Simulation summary

Compound & Symmetry & Functional & Result \\
\hline
Y2PdZn2 & C2/m & r2SCAN & G 21.1 GPa; tensile modulus 58.2 GPa; Poisson ratio (ν) 0.38; crystallographic density Dx 6.51 g/cc; incompressibility K 78.1 GPa; A^U 1.2 \\
Ba4Cu11Te8S2 & Pm & r2SCAN & ⟨q_Bader⟩(Ba) 1.41 e; ⟨q_Bader⟩(Cu) 0.20 e; ⟨q_Bader⟩(Te) -0.67 e; ⟨q_Bader⟩(S) -1.26 e \\